{"formula": "aqueous conversion of [Al(C5H7O2)(OH)(H2O)3]⁺ (octahedral, singlet, ligand bound by 2 carbonyl O) to [Al(C5H7O2)(OH)(H2O)2]⁺ (trigonal bipyramidal, singlet, ligand bound by 2 carbonyl O)", "case": "balanced by liquid water; ligand, in any protonation state: acetylacetonate", "xc": "r²SCAN-D4/SMD//B3LYP-D4 with no outer waters", "remark": "not checked against measurements", "Gibbs energy change under standard-state conditions at 25 °C [kJ mol⁻¹]": 12.5}
{"formula": "aqueous conversion of [Ru(C4H4O6)(H2O)3] (octahedral, singlet, ligand bound by 1 alcohol OH and 2 carboxyl O, protonated at alcohol O and coordinated alcohol O) to [Ru(C4H4O6)(H2O)5] (octahedral, singlet, ligand bound by 1 carboxyl O, protonated at alcohol O ×2)", "case": "balanced by liquid water; ligand, in any protonation state: L-tartrate", "xc": "PBE0-D3(BJ)/SMD//B3LYP-D4 with no outer waters", "remark": "not checked against measurements", "Gibbs energy change under standard-state conditions at 25 °C [kJ mol⁻¹]": 3.6}
{"formula": "aqueous conversion of [Co(C3H2O4)(H2O)4] (octahedral, quartet, ligand bound by 2 carboxyl O) to [Co(C3H2O4)(H2O)5] (octahedral, quartet, ligand bound by 1 carboxyl O)", "case": "balanced by liquid water; ligand, in any protonation state: malonate", "xc": "ωB97M-V/SMD//B3LYP-D4 with 12 explicit outer waters and a learned potential's vibrations", "remark": "not checked against measurements; unsure by about 10 kJ/mol", "Gibbs energy change under standard-state conditions at 25 °C [kJ mol⁻¹]": 6.0}
{"formula": "aqueous conversion of [Zn(NH3)2(H2O)4]²⁺ (octahedral, singlet) to [Zn(NH3)2(H2O)3]²⁺ (trigonal bipyramidal, singlet)", "case": "water gained or lost referenced to the liquid", "xc": "PBE0-D3(BJ)/SMD//B3LYP-D4 with no outer waters", "remark": "not checked against measurements", "Gibbs energy change under standard-state conditions at 25 °C [kJ mol⁻¹]": -10.3}
{"formula": "aqueous conversion of [Hf(C3H2O4)2(H2O)3] (distorted pentagonal bipyramidal, singlet, ligand bound by 4 carboxyl O) to [Hf(C3H2O4)(C3H3O4)(OH)(H2O)3] (pentagonal bipyramidal, singlet, ligand bound by 3 carboxyl O, protonated at carboxyl O)", "case": "balanced by liquid water; ligand, in any protonation state: malonate", "xc": "r²SCAN-D4/SMD//B3LYP-D4 with no outer waters", "remark": "not checked against measurements", "Gibbs energy change under standard-state conditions at 25 °C [kJ mol⁻¹]": 6.2}
{"formula": "aqueous conversion of [Zn(C6H5O)(H2O)5]⁺ (octahedral, singlet, ligand bound by 1 phenolic O) to [Zn(C6H5O)(H2O)3]⁺ (tetrahedral, singlet, ligand bound by 1 phenolic O)", "case": "balanced by liquid water; ligand, in any protonation state: phenolate", "xc": "r²SCAN-D4/SMD//B3LYP-D4 with no outer waters", "remark": "not checked against measurements", "Gibbs energy change under standard-state conditions at 25 °C [kJ mol⁻¹]": 18.7}
{"formula": "aqueous conversion of [Y(C2H3O2)(H2O)6]²⁺ (dodecahedral, singlet, ligand bound by 2 carboxyl O) to [Y(C2H3O2)(H2O)7]²⁺ (dodecahedral, singlet, ligand bound by 1 carboxyl O)", "case": "balanced by liquid water; ligand, in any protonation state: acetate", "xc": "ωB97M-V/SMD//B3LYP-D4 with 12 explicit outer waters and a learned potential's vibrations", "remark": "not checked against measurements; unsure by about 10 kJ/mol", "Gibbs energy change under standard-state conditions at 25 °C [kJ mol⁻¹]": 10.0}
{"formula": "aqueous conversion of [Pd(C6H4N3)(H2O)3]⁺ (square planar, singlet, ligand bound by 1 ring N) to [Pd(C6H5N3)(OH)(H2O)2]⁺ (square planar, singlet, ligand bound by 1 ring N, protonated at ring N)", "case": "balanced by liquid water; ligand, in any protonation state: benzotriazole", "xc": "PBE0-D3(BJ)/SMD//B3LYP-D4 with no outer waters", "remark": "not checked against measurements", "Gibbs energy change under standard-state conditions at 25 °C [kJ mol⁻¹]": -3.5}